Computed values

When Al2PAs (R3m) is calculated with PBE, the conduction-band effective mass is 0.32 mₑ.
We ran PBE on Ba2ZrTiO6 (barium zirconium titanium oxide) (P4/mmm, No. 123) (+1.5% biaxial strain in the (001) plane, other dimensions held) and found that its conduction-band effective mass is 0.68 mₑ.
We ran PBE on InP3O9 (Cc, No. 9) and found that its conduction-band effective mass is 0.62 mₑ.
We ran LDA on K5AgS3 (potassium silver sulfide) (P-62m, No. 189) and found that its conduction-band effective mass is 0.28 mₑ.
When 6H-ZnS (-4.5% biaxial strain in the (0001) plane, other dimensions held) is calculated with PBE, the conduction-band effective mass is 0.19 mₑ. As measured, unstrained ZnS (phase not stated) has an electron mass of 0.28 m_e (at Γ).
We ran PBE on β-Ge3N4 and found that its conduction-band effective mass is 0.25 mₑ.
We ran PBEsol on InGa3O6 (indium gallium oxide) (Cm, No. 8) (+1% biaxial strain in the (010) plane) and found that its conduction-band effective mass is 0.21 mₑ.
We ran PBEsol on Cd2LaSbO6 (R-3, No. 148) and found that its conduction-band effective mass is 0.33 mₑ.